{"formula": "CuPd₁₄Mo", "sg": "P4/mmm", "xc": "r2SCAN", "interband imaginary permittivity ε″ at 3 eV": 13, "interband imaginary permittivity ε″ at 5 eV": 5.2}
{"formula": "Pt₆Pd₅Ta", "sg": "Immm", "xc": "r2SCAN", "interband imaginary permittivity ε″ at 0.5 eV": 142, "interband imaginary permittivity ε″ at 0.75 eV": 90, "interband imaginary permittivity ε″ at 1 eV": 60, "interband imaginary permittivity ε″ at 1.25 eV": 44, "interband imaginary permittivity ε″ at 1.5 eV": 34, "interband imaginary permittivity ε″ at 2 eV": 26}
{"formula": "NiSc₂", "sg": "Fd3̄m", "xc": "r2SCAN", "interband imaginary permittivity ε″ at 3 eV": 14, "interband imaginary permittivity ε″ at 5 eV": 7.1}
{"formula": "Al₆Ru₅", "sg": "Immm", "xc": "r2SCAN", "interband imaginary permittivity ε″ at 0.5 eV": 80, "interband imaginary permittivity ε″ at 0.75 eV": 32, "interband imaginary permittivity ε″ at 1 eV": 22, "interband imaginary permittivity ε″ at 1.25 eV": 22, "interband imaginary permittivity ε″ at 1.5 eV": 18, "interband imaginary permittivity ε″ at 2 eV": 17}